Computed values

PET-OMat-S (machine-learned potential) predicts that MnFe₃Ga₄ (space group #123) has an elastic constant C44 of 86.32 GPa, a Poisson's ratio (Hill average) of 0.353, a longitudinal speed of sound in a polycrystal of 4.940 km/s, a transverse speed of sound in a polycrystal of 2.356 km/s and an elastic Debye temperature of 340.5 K.
GFN1-xTB (tight binding) gives In4Al2P5As (space group P3m1) an elastic constant C44 of 22.33 GPa, a Poisson's ratio (Hill average) of 0.329, a Vickers hardness (empirical estimate) of 3.802 GPa, a longitudinal speed of sound in a polycrystal of 4.867 km/s, a transverse speed of sound in a polycrystal of 2.457 km/s and an elastic Debye temperature of 281.8 K.
PET-OMAD-S (machine-learned potential) predicts that YPd₂Zn₃ (space group #191) has an elastic constant C44 of 49.49 GPa, a Poisson's ratio (Hill average) of 0.313, a longitudinal speed of sound in a polycrystal of 4.675 km/s, a transverse speed of sound in a polycrystal of 2.439 km/s and an elastic Debye temperature of 319.1 K.
MACE-MPA-0 (machine-learned potential) predicts that Fe₂InSi (space group #123) has an elastic constant C44 of 66.32 GPa, a Poisson's ratio (Hill average) of 0.280, a longitudinal speed of sound in a polycrystal of 4.613 km/s, a transverse speed of sound in a polycrystal of 2.550 km/s and an elastic Debye temperature of 354.7 K.